DFT results

| crystal | space group | system | functional | remark | result |
|---|---|---|---|---|---|
| Al3Zr | I4/mmm, No. 139 | V_Al defect, tI16 Al3Zr-type structure (D0_23), mmm. site, multiplicity 4 | PBEsol + dilute-defect thermodynamics | the same calculation in r2SCAN missed its lab check on diffusion in compounds | E_f^eff (300 °C, stoichiometric) 1.72 eV; effective formation energy at 300 °C with 0.2 at.% excess Al 2.19 eV; effective formation energy at 300 °C with 0.2 at.% excess Zr 1.33 eV |
| OsAl | Pm-3m, No. 221 | V_Os defect | PBEsol + dilute-defect thermodynamics | the same calculation in r2SCAN missed its lab check on diffusion in compounds; uses lower magnetic states in which it wasn't relaxed | E_f^eff (300 °C, stoichiometric) 1.52 eV; effective formation energy at 300 °C with 0.2 at.% excess Al 0.97 eV; effective formation energy at 300 °C with 0.2 at.% excess Os 2.07 eV |